Hf4N4OS (#65) by SevenNet-l3i5 (machine-learned potential) (remark: doubtful: the cell and its end members may not have kept one structure) => mixing energy relative to Hf2N2O and Hf2N2S in the I4/mmm structure 49.67 meV/atom